Simulation summary

Calculations on LiAg2SO4F (P-42m) with optB86b-vdW (remark: doubtful: the cell and its end members may not have kept one structure) yield an alloy formation enthalpy from the P-43m parent compounds Ag$_{3}$SO$_{4}$F and Li$_{3}$SO$_{4}$F of 20.82 meV per atom.